Calculated properties

1. dihafnium sulfide (space group P63/mmc, hexagonal): WC electronic DOS in a window of about ±0.4 eV centered on the Fermi energy 0.465 states/eV per atom
2. TiNi2Si2 (space group I4/mmm, tetragonal), point defect Al_Si, 25% Al doping: r2SCAN electronic DOS in a window of about ±0.4 eV centered on the Fermi energy 0.704 states/eV per atom